Computed values

| compound | space group | theory | remark | energy of mixing ΔE_mix (reference states: Ag2TaAsO6 and Ag2TaPO6, both in space group P-1) [meV per atom] |
|---|---|---|---|---|
| triclinic Ta2Ag4AsPO12 | P1 | HSE06 | doubtful: it includes the strain energy of another functional's geometry | 2.947 |